With r2SCAN+D3(BJ), we obtain for a fluorine atom occupying a sulfur lattice site (F_S) (site 4 of 4) in 6R-tantalum disulphide (space group R3m) (on 1 of 16 sublattice sites) an average DOS within approximately ±0.4 eV of the Fermi level of 0.510 states/eV per atom. Calculations on a silver atom occupying a platinum lattice site (Ag_Pt) (next to 3 Pt and 3 Te) in mitrofanovite Pt3Te4 (space group R-3m) (on 1 of 12 sublattice sites) with HSE06 yield an average DOS within approximately ±0.4 eV of the Fermi level of 0.265 states/eV per atom. Calculations on a mercury atom occupying an indium lattice site (Hg_In) (site 1 of 3) in monoclinic In6GaSb7 (space group C2/m) (on 1 of 18 sublattice sites) with BEEF-vdW yield an average DOS within approximately ±0.4 eV of the Fermi level of 0.583 states/eV per atom. With PBEsol, we obtain for neutral antisite platinum on the nickel sublattice (Pt_Ni) in tetragonal MgPt2Ni (space group P4/mmm) (32 atoms per supercell) an average DOS within approximately ±0.4 eV of the Fermi level of 0.914 states/eV per atom, a spin polarization around the Fermi energy of -9.14 %, a net spin magnetisation per cell of 4.236 μ_B and a maximum local spin moment of 0.494 μ_B. Calculations on orthorhombic W2Ru4IrPt (space group Amm2) with r2SCAN yield an average DOS within approximately ±0.4 eV of the Fermi level of 0.520 states/eV per atom, an isotropic shear modulus μ (Hill approximation) of 202.4 GPa, a Hill-averaged Young's modulus of 507.2 GPa, an enthalpy of mixing ΔH_mix from the Cmcm end members WRu2Ir and WRu2Pt of -4.183 meV/atom, a Poisson's ratio (Voigt–Reuss–Hill average) of 0.253 and a longitudinal wave speed c_L in a polycrystal of 6.017 km/s. Calculations on an aluminum atom occupying a tin lattice site (Al_Sn) in trigonal SnGeSe3 (space group P-31m) (on 1 of 6 sublattice sites) with rev-vdW-DF2 yield an average DOS within approximately ±0.4 eV of the Fermi level of 0.309 states/eV per atom. With r2SCAN+D3(BJ), we obtain for ZrSnPt3Se10 (space group P3m1) an average DOS within approximately ±0.4 eV of the Fermi level of 0.137 states/eV per atom. With r2SCAN+SOC, we obtain for neutral antisite yttrium on the scandium sublattice (Y_Sc) (site 1 of 3) in tetragonal YSc3Cu4 (space group P4/mmm) (32 atoms per supercell) an average DOS within approximately ±0.4 eV of the Fermi level of 0.673 states/eV per atom. With WC, we obtain for tetragonal Hf4Ti2OsRu (space group P4/mmm) an average DOS within approximately ±0.4 eV of the Fermi level of 1.151 states/eV per atom. With r2SCAN, we obtain for Ga substituting for Al in CrFe2AlB4 (space group Pmmm) (1 in 4) an average DOS within approximately ±0.4 eV of the Fermi level of 0.353 states/eV per atom, a spin polarization around the Fermi energy of 11.84 %, a net spin magnetisation per cell of 16.61 μ_B and a maximum local spin moment of 1.546 μ_B. Calculations on a tungsten atom occupying a titanium lattice site (W_Ti) in anti-rutile dititanium nitride (on 1 of 16 sublattice sites) with r2SCAN yield an average DOS within approximately ±0.4 eV of the Fermi level of 0.465 states/eV per atom. Calculations on a selenium atom occupying a tellurium lattice site (Se_Te) (site 3 of 3) in monoclinic HfSnS2Te2 (space group Cm) (on 1 of 12 sublattice sites) with PBEsol yield an average DOS within approximately ±0.4 eV of the Fermi level of 0.302 states/eV per atom. With PBEsol, we obtain for a neutral nickel vacancy (V_Ni) (12-fold site) in trigonal Zr3Ni4Si2 (space group P31m) (27 atoms per supercell) an average DOS within approximately ±0.4 eV of the Fermi level of 0.782 states/eV per atom. With r2SCAN+SOC, we obtain for a rhodium atom occupying a silver lattice site (Rh_Ag) in L12 Pt3Ag (on 1 of 8 sublattice sites) an average DOS within approximately ±0.4 eV of the Fermi level of 0.944 states/eV per atom. With r2SCAN, we obtain for orthorhombic TaNb2WTe8 (space group Imm2) an average DOS within approximately ±0.4 eV of the Fermi level of 0.599 states/eV per atom. With r2SCAN+rVV10+SOC, we obtain for an antimony atom occupying a tin lattice site (Sb_Sn) (site 2 of 3) in tetragonal Ba2Rh3IrSn4 (space group P-4m2) (on 1 of 16 sublattice sites) an average DOS within approximately ±0.4 eV of the Fermi level of 0.592 states/eV per atom.